compound, space group, functional, result
Ba2BiCl, No. 166, r²SCAN shifted to the HSE06 gap + SOC, calculated onset above band gap 0.33 eV; onset of direct absorption at 10 per μm 1.70 eV; direct absorption at 589 nm 22 per μm; efficiency of an ideal solar cell 0.5 μm thick by direct absorption 20.2 %
Au8Y, No. 139, r²SCAN, colour CIELAB (L*) 85; colour CIELAB (a*) 0.00; colour CIELAB (b*) 26; colour CIELAB (C*) 26
C4H16B10, No. 15, r²SCAN+rVV10, "electrons per atom (filled shells, C 2p) 3.3; band centre from the valence band top (filled shells, C 2p) -3.19 eV; electrons per atom (filled shells, H 1s) 0.9; band centre from the valence band top (filled shells, H 1s) -2.89 eV; electrons per atom (filled shells, B 2p) 2.3; band centre from the valence band top (filled shells, B 2p) -2.69 eV"
La4Rh2Au, I-42d, r²SCAN, colour CIELAB (L*) 76; colour CIELAB (a*) 4; colour CIELAB (b*) 0.00; colour CIELAB (C*) 4
Y2WMnSi2C, Cm, r²SCAN, nearest neighbours (Mn–C) 1.91 Å; nearest neighbours (W–C) 1.97 Å; nearest neighbours (Mn–Si) 2.45 Å; nearest neighbours (W–Si) 2.50 Å; nearest neighbours (Y–C) 2.59 Å
C3InTa4, No. 194, r²SCAN, resistivity times mean free path along worst axis 34.5 ×10⁻¹⁶ Ω m²
Al3O7SrY, No. 35, r²SCAN, elastic constant (C11) 257 GPa; elastic constant (C12) 68.6 GPa; elastic constant (C13) 75.8 GPa; elastic constant (C22) 209 GPa; elastic constant (C23) 60.2 GPa; elastic constant (C33) 204 GPa
Cl5IRb6, No. 12, r²SCAN+rVV10, energy of formation -2.17 eV per atom